Calculated properties

HSE06 hybrid DFT run on FI2Np [R3m, no. 160] finished: theoretical band gap = 2.92 eV
r²SCAN+rVV10 run on titanium ditelluride [R-3m, no. 166] finished: states at the Fermi level = 0.41 per eV per atom